compound, space group, theory, remark, result
BaSr5O6, C2/m, HSE06, -, calculated E_g (direct) 4.44 eV; calculated E_g^SOC 4.41 eV
orthorhombic AuTa5, Cmmm, PBEsol, -, ΔH_f -0.04 eV/atom
tetragonal GeMn3(112), -, RPBE, "on (112), next to Mn", RPBE energy barrier for dissociative chemisorption of N2(g) 0.89 eV; transition-state energy E_TS for dissociative adsorption of N2 with the RPBE functional 0.894 eV
tetragonal Ba4Bi2O, I4mm, HSE06, -, calculated E_g (direct) 1.11 eV; calculated E_g^SOC 0.53 eV